Within r2SCAN meta-GGA, an O atom (bonded to 1 In and 3 Zn; 3.64 Å from the defect) at an O vacancy (charge +2; the missing O was bonded to 1 In, 1 Ga and 2 Zn; nearest metals Zn at 2.1 Å, In at 2.2 Å, Zn at 2.3 Å, Ga at 2.6 Å and Ga at 3.6 Å) in a-InGaZnO4 (cooling rate 3 K/ps) (remark: such values missed their lab check; a learned potential made the glass; includes a lasting rearrangement of the glass; the sign means little, as η is near 1) is found to have a quadrupole coupling C_Q of ¹⁷O of 2.35 MHz and a field-gradient asymmetry η of 0.97.